DFT results

According to r2SCAN, NbRuSn in F-43m has a crystal density of 8.76 g cm⁻³, an E_compound − E_competing phases of 145 meV/atom, a cohesive energy per atom of 5.52 eV atom⁻¹ and an electronic density of states at the Fermi level N(E_F) of 1.52 per eV per atom.

At the DD-r2SCANH with spin-orbit coupling level, GaAl3O6 in R3 shows an offset of the lowest direct gap above the band gap computed with DD-r²SCANH of 0.06 eV.

At the r2SCAN level, the (102) surface of CoNiSi4 in I41/amd (no spin) shows a workfunction of 5.04 eV.

At the r2SCAN+rVV10 level, the (0001) surface of PtSnS3 in R-3 shows a valence band maximum below the vacuum level of 4.92 eV.